{"formula": "K₂TeSe₃", "sg": "P2₁/c, #14", "xc": "r2SCAN+rVV10", "theoretical least direct gap [eV]": 2.08}